{"formula": "Sc4Pd3Cu", "sg": "P4/mmm", "case": "(110) surface", "xc": "r²SCAN", "vacuum work function [eV]": 3.58}
{"formula": "Al₂SnO₅ (aluminum tin oxide)", "sg": "Cmcm", "xc": "r²SCAN", "atomic volume [Å³/atom]": 10.9}